Q: What does r2SCAN+rVV10 give for CaNi8Y3 (No. 8)?
A: The density of states N(E) averaged over approximately E_F ± 0.4 eV is 0.761 states/eV per atom.